Mn6Pt5Co (space group Pmmm); DFT-PBE; mean atomic volume 15 Å³/atom